DD-r2SCANH with spin-orbit coupling gives Hg2SnSe4 (space group I-4) a calculated band gap of 0.96 eV.
r2SCAN predicts that Be3Al2C3 (space group P6_3/mmc) has a calculated band gap of 0.37 eV.
HSE06 predicts that marcasite-type RuAs2 (space group Pnnm) has a calculated band gap of 0.95 eV. Experiment gives it an optical gap of 0.8 eV (300 K, direct, approximate).
r2SCAN predicts that Na2LiPd3 (space group P6_3/mmc) has a calculated band gap of 0.00 eV.
DD-r2SCANH with spin-orbit coupling gives PbLuO2Br (space group Cmcm) a calculated band gap of 3.92 eV.
GW (G₀W₀@r2SCAN) predicts that BaSiF6 (space group R-3m) (start: r²SCAN) has a calculated band gap of 12.76 eV.
r2SCAN gives RhCuAl (space group P4mm) a calculated band gap of 0.00 eV.
HSE06 predicts that MgBe2H6 (space group C2/m) has a calculated band gap of 3.36 eV.